## trigonal KNaNpBr$_{6}$ (P$\bar{3}$1c)
r²SCAN+U results
nearest-neighbour Np–Br distance: 2.78 Å
nearest-neighbour Na–Br distance: 2.96 Å
nearest-neighbour K–Br distance: 3.30 Å

## orthorhombic Na$_{2}$PuCuSb$_{2}$ (Pmc2$_{1}$)
r²SCAN+rVV10 results
nearest-neighbour Cu–Sb distance: 2.68 Å
nearest-neighbour Na–Sb distance: 3.03 Å
nearest-neighbour Pu–Cu distance: 3.08 Å

## monoclinic CeScBr$_{5}$ (P2$_{1}$/m)
r²SCAN+rVV10 results
nearest-neighbour Sc–Br distance: 2.77 Å
nearest-neighbour Ce–Br distance: 3.00 Å

## tetragonal BaSr$_{3}$Pd$_{2}$O$_{4}$F$_{4}$ (P4mm)
DFT (r2SCAN) results
nearest-neighbour Pd–O distance: 2.04 Å
nearest-neighbour Sr–F distance: 2.48 Å
nearest-neighbour Ba–F distance: 2.62 Å

## cubic ZrTiMoPd (F$\bar{4}$3m)
DFT (r2SCAN) results
nearest-neighbour Ti–Mo distance: 2.80 Å
nearest-neighbour Zr–Mo distance: 2.80 Å
nearest-neighbour Zr–Pd distance: 2.80 Å

## orthorhombic YbAlAsO (Pmc2$_{1}$)
DFT (r2SCAN) results
nearest-neighbour Al–O distance: 1.82 Å
nearest-neighbour Yb–O distance: 2.37 Å
nearest-neighbour Al–As distance: 2.44 Å

## rhombohedral Mg$_{4}$TiNb$_{3}$N$_{8}$ (R$\bar{3}$m)
DFT (r2SCAN) results
nearest-neighbour Ti–N distance: 2.13 Å
nearest-neighbour Nb–N distance: 2.15 Å
nearest-neighbour Mg–N distance: 2.19 Å

## triclinic CuTaPS$_{5}$ (P$\bar{1}$)
r²SCAN+rVV10 results
nearest-neighbour P–S distance: 1.97 Å
nearest-neighbour Cu–S distance: 2.22 Å
nearest-neighbour Ta–S distance: 2.39 Å

## Li4NiOsO6 (C2)
r²SCAN+U results
nearest-neighbour Os–O distance: 1.90 Å
nearest-neighbour Ni–O distance: 2.04 Å
nearest-neighbour Li–O distance: 2.05 Å

## tetragonal YRuRh$_{2}$C (P4/mmm)
DFT (r2SCAN) results
nearest-neighbour Ru–C distance: 2.06 Å
nearest-neighbour Rh–C distance: 2.08 Å
nearest-neighbour Y–Rh distance: 2.93 Å

## Li4RuPdGa2 (P-4m2)
DFT (r2SCAN) results
nearest-neighbour Li–Ga distance: 2.53 Å
nearest-neighbour Ru–Ga distance: 2.53 Å
minimum Li–Li interatomic distance: 2.58 Å
nearest-neighbour Li–Pd distance: 2.58 Å

## tetragonal Sc$_{4}$Pd$_{5}$Zn (P4/mmm)
DFT (r2SCAN) results
nearest-neighbour Pd–Zn distance: 2.70 Å
nearest-neighbour Sc–Pd distance: 2.80 Å